GGA-PBEsol run on GaLiSTe (Cc, no. 9) finished: average nearest-neighbor distance at the 4-coordinate Li site = 2.589 Å